DFT results

Crystal, Space group, Method, Result
monoclinic InGaAl2Sb2As2, "Cm, No. 8", DFT-PBEsol, average distance from As to its 6 nearest neighbors 2.709 Å; average distance from Sb to its 6 nearest neighbors 2.906 Å
La6As3PSe2, C2, DFT-r2SCAN, average distance from As to its 6 nearest neighbors 3.065 Å; average distance from P to its 6 nearest neighbors 3.025 Å
monoclinic Sc6AsP2S3, "C2/m, No. 12", DFT-r2SCAN, average distance from As to its 6 nearest neighbors 2.665 Å; average distance from P to its 6 nearest neighbors 2.607 Å
monoclinic La6As2PSb3, "C2/m, No. 12", DFT-r2SCAN, average distance from As to its 6 nearest neighbors 3.122 Å; average distance from P to its 6 nearest neighbors 3.088 Å